First-principles data

Task: estimate the LAK on r2SCAN geometries result for an O atom (bonded to 1 In, 1 Ga and 1 Zn; 3.13 Å from the defect) at an O vacancy holding two H (charge +2; as one H on metal and a hydroxyl; the missing O was bonded to 2 In and 2 Zn; nearest metals Zn at 1.9 Å, Zn at 2.0 Å, In at 2.3 Å, In at 2.7 Å and Ga at 3.5 Å) in a-InGaZnO₄ (low density, 5.24 g/cc) (remark: such values missed their lab check; a learned potential made the glass).
Answer: quadrupole coupling C_Q of ¹⁷O 5.41 MHz